Simulation summary

When Ni on W's site beside a vacancy of S in free-standing monolayer 2H-WS2 is calculated with HSE06 (remark: such sites, shapes and spins missed their lab check), the net spin polarization N_↑ − N_↓ in the +1 charge state is 1 μ_B, the distance from Ni to the nearest S atom, charge state q = +1 is 2.21 Å, the Bader charge of Ni for the defect in charge state +1 is 0.50 e, the net spin polarization N_↑ − N_↓ in the 0 charge state is 0.0 μ_B, the distance from Ni to the nearest S atom, charge state q = 0 is 2.21 Å and the Bader charge of Ni for the defect in charge state 0 is 0.51 e.
When thermal atomic layer deposition of NiSi on NiSi(010) (Ni/Si-terminated, axes b < a < c), first dose NiCl2, second dose SiH2I2 (doses: 10 Pa for 2 s then 100 Pa for 10 s, with 5 s purges) is calculated with a mean-field microkinetic model on rev-vdW-DF2 (worse than guessing on published processes) (remark: this model missed its lab check; growth may be false or begin too cold, as the functionals may put it too far downhill; growth from the precursor alone may be false; some by-products' volatility is assumed; saturation is unsure, as dense layers rebuild the surface; by-products leave only because the model's crowding weakens their binding; unlimited, CVD-like growth from an endless supply of gas, off the film's composition, with solid NiCl2 favoured; growth may be false, as a reactant would probably just condense), the net Ni growth per cycle at 200 °C is 0.90 atoms/nm² and the net Si growth per cycle at 200 °C is 0.056 atoms/nm².
When interstitial F (F_i) in MgZnO2 [Pmc21] (ordered alloy) is calculated with DD-RSH-CAM (remark: a lower state may be missing; the guest may have taken a host atom's site; the host's gap may be too wide; this method missed its lab check), the trap level Et − Ev (+/−) is 3.00 eV and the trap depth Ec − Et (+/−) is 2.73 eV.
We ran RPBE ΔSCF on r²SCAN+rVV10 geometries on a surface Pt atom (bonded to 9 Pt, and to C and Ni of the adsorbate; 0.2 Å above the adsorbate-free surface's top heavy atom; one of 2 alike) beside the adsorbed product of the step Ni(CO)4 → Ni(CO)3* + CO* on bare Pt(111) slab (surface coverage 0.94 nm⁻²) (remark: its lab check passed, but had no case like this; the program warned about the relaxation's electronic state; the product may have lower forms) and found that its Pt 4f7/2 BE (vs. EF, one-point calibration to experiment) is 71.81 eV and its Pt 4f7/2 core-level shift with respect to the substrate line is 0.75 eV.